First-principles data

BaBi₅(100) surface (space group Immm), d_slab = 5.1 Å by r²SCAN → γ_surf 0.19 J/m^2
CdPb₂S₃(100) surface (space group Imm2), d_slab = 10.6 Å by LDA (remark: doubtful: it includes the strain energy of another functional's geometry) → γ_surf 0.63 J/m^2
Sc3Pd7 (space group C2/m), (100) surface, 14.1 Å film by HSE12s (remark: doubtful: it includes the strain energy of another functional's geometry) → γ_surf 1.47 J/m^2
AgBi₂CuIn₂(110) surface (space group F222), d_slab = 7.2 Å by r²SCAN → γ_surf 0.38 J/m^2
GeO₄Si(001) surface (space group P2₁/c), d_slab = 4.7 Å by GGA-PBEsol → γ_surf 1.15 J/m^2
CsTlTeSe2 (space group C2/m), (001) surface, 9.0 Å film by MACE-MPA-0+D3(BJ) (machine-learned potential) → γ_surf 0.20 J/m^2
AuCu₃(100) surface (space group I4/mmm), d_slab = 3.7 Å by OFR2 (remark: doubtful: it includes the strain energy of another functional's geometry) → γ_surf 1.55 J/m^2
CoPt2Cu2 (space group R3m), (11-20) surface, 4.0 Å film by EAM (force field) → γ_surf 2.58 J/m^2